Calculated properties

At the HSE06 level, a neutral nitrogen-site vacancy (site 5 of 8) in In3Al5N8 (Cm) (48-atom cell, chemical potentials of the pure elements) (remark: doubtful: it includes the strain energy of another functional's geometry) shows an E_form of 2.47 eV. According to rev-vdW-DF2, neutral antisite tin on the platinum sublattice in Sn3Pt2S10 (P-3m1) (45-atom cell, chemical potentials of the pure elements) has an E_form of -0.31 eV. According to r2SCAN+SOC, a neutral strontium-site vacancy in SrInSn4 (Immm) (24-atom cell, chemical potentials of the pure elements) (remark: doubtful: it includes the strain energy of another functional's geometry) has an E_form of 2.93 eV. At the HSE06 level, a neutral native oxygen interstitial in sodium aurate (Cmcm) (48-atom cell, chemical potentials of the pure elements) (remark: doubtful: it includes the strain energy of another functional's geometry) shows an E_form of 1.16 eV. At the r2SCAN+rVV10 level, a neutral W vacancy (site 2 of 3) in TaW3S2Se6 (Pmm2) (24-atom cell, from the pure elements) shows an E_form of 4.42 eV. According to HSE06, a neutral fluorine-site vacancy in FrMnF3 (Pm-3m) (30-atom cell, chemical potentials of the pure elements) (remark: doubtful: it includes the strain energy of another functional's geometry) has an E_form of 6.13 eV. According to LAK, neutral antisite niobium on the tungsten sublattice (next to 4 V and 4 W) in NbVW2 (F-43m) (32-atom cell, chemical potentials of the pure elements) (remark: doubtful: it includes the strain energy of another functional's geometry) has an E_form of 0.54 eV. At the MS-PBEl level, a neutral nitrogen-site vacancy (site 1 of 8) in In7AlN8 (P3m1) (48-atom cell, chemical potentials of the pure elements) (remark: doubtful: it includes the strain energy of another functional's geometry) shows an E_form of 1.08 eV. According to r²SCAN, a neutral Mo interstitial in Y2SiMoO8 (C2) (24-atom cell, from the pure elements) (remark: doubtful) has an E_form of 3.14 eV. According to SCAN+rVV10, neutral antisite iridium on the germanium sublattice (4-fold site) in La2Ir4RhGe3 (P-4m2) (30-atom cell, chemical potentials of the pure elements) (remark: doubtful: it includes the strain energy of another functional's geometry) has an E_form of 2.07 eV. At the r2SCAN+D3(BJ) level, a neutral Ta-on-Mo antisite (site 1 of 4) in TaMo4CN4 (P3m1) (40-atom cell, from the pure elements) shows an E_form of -2.11 eV. According to SevenNet-0 (machine-learned potential), a neutral silicon-site vacancy (site 2 of 2) in Cu2Si (P-62m) (supercell of 27 atoms, under silicon-rich conditions) has an E_form of -0.14 eV. According to r²SCAN, a neutral tantalum-site vacancy (site 1 of 2) in Ta2WSe2Te4 (P3m1) (36-atom cell, chemical potentials of the pure elements) (remark: doubtful: it includes the strain energy of another functional's geometry) has an E_form of 1.71 eV. At the r2SCAN+rVV10 level, a neutral zirconium-site vacancy (site 4 of 4) in ScZr4Ni5Sn5 (R3m) (45-atom cell, chemical potentials of the pure elements) shows an E_form of 5.15 eV. At the SevenNet-l3i5 (machine-learned potential) level, a neutral scandium-site vacancy in ScPt7 (Fm-3m) (supercell of 32 atoms, under platinum-rich conditions) shows an E_form of -0.10 eV. At the PET-OMAD-S (machine-learned potential) level, a neutral zinc-site vacancy (site 5 of 5) in La2Zn7Ga (P-4m2) (30-atom cell, chemical potentials of the pure elements) shows an E_form of 0.96 eV. At the HSE06+D3(BJ) level, a neutral iodine-site vacancy in gold(I) iodide (C2/m) (supercell of 32 atoms, under iodine-rich conditions) (remark: doubtful: it includes the strain energy of another functional's geometry) shows an E_form of 3.05 eV. According to r2SCAN+D3(BJ), a neutral Sb-on-Bi antisite in Sr3Pd6Bi2Sb (P-3m1) (36-atom cell, from the pure elements) (remark: doubtful: it includes the strain energy of another functional's geometry) has an E_form of -0.28 eV. At the r2SCAN+SOC level, a neutral Ti vacancy in HfTi4N4 (I4/m) (36-atom cell, from the pure elements) (remark: doubtful: it includes the strain energy of another functional's geometry) shows an E_form of 3.25 eV. At the SevenNet-l3i5 (machine-learned potential) level, a neutral lead-site vacancy (site 2 of 7) in Pb7S5SeTe (Imm2) (28-atom cell, chemical potentials of the pure elements) shows an E_form of 1.31 eV. At the r2SCAN+D3(BJ)-ATM level, a neutral cesium-site vacancy in Cs2NaTlF6 (Fm-3m) (40-atom cell, chemical potentials of the pure elements) shows an E_form of 7.49 eV. At the PBEsol level, a neutral platinum-site vacancy (site 3 of 4) in Zr2NbPt9 (P4/mmm) (24-atom cell, chemical potentials of the pure elements) shows an E_form of 2.31 eV. At the HSE06 level, a neutral rhodium-site vacancy (site 3 of 3) in WIrRh2 (Amm2) (32-atom cell, chemical potentials of the pure elements) (remark: doubtful: it includes the strain energy of another functional's geometry) shows an E_form of 2.49 eV. According to PBEsol, a neutral Nb-on-Ga antisite in NbZn2Ga (P4/mmm) (32-atom cell, from the pure elements) has an E_form of 1.75 eV. According to r²SCAN, neutral antisite nickel on the cobalt sublattice in CoNi2Cu5 (Pm) (32-atom cell, chemical potentials of the pure elements) has an E_form of -0.12 eV. According to HSE06, a neutral native arsenic interstitial in Sr8AuAs5 (I-4) (28-atom cell, chemical potentials of the pure elements) (remark: doubtful: it includes the strain energy of another functional's geometry) has an E_form of 0.22 eV. According to HSE06, neutral interstitial lithium in Sn12GeSiO16 (P3m1) (30-atom cell, chemical potentials of the pure elements) (remark: doubtful: it includes the strain energy of another functional's geometry) has an E_form of -0.16 eV. According to optB88-vdW, a neutral aluminum-site vacancy (18-fold site) in ZrCrAlC (P-6m2) (32-atom cell, chemical potentials of the pure elements) (remark: doubtful: it includes the strain energy of another functional's geometry) has an E_form of 2.28 eV. According to PET-MAD-S 1.6 (machine-learned potential), a neutral platinum-site vacancy in ZrPtPd2 (P4/mmm) (32-atom cell, chemical potentials of the pure elements) has an E_form of 2.48 eV. According to HSE06, neutral antisite titanium on the silver sublattice (site 2 of 2) in K2Ag2TiSe4 (C222) (36-atom cell, chemical potentials of the pure elements) (remark: doubtful: it includes the strain energy of another functional's geometry) has an E_form of -1.15 eV. At the r2SCAN+rVV10 level, a neutral S vacancy in Cs2Ni3S4 (Fmmm) (36-atom cell, from the pure elements) shows an E_form of 2.86 eV. According to vdW-DF-cx, a neutral Ni vacancy in CrNi3 (P63/mmc) (24-atom cell, Ni-rich) (remark: doubtful: it includes the strain energy of another functional's geometry) has an E_form of 2.22 eV.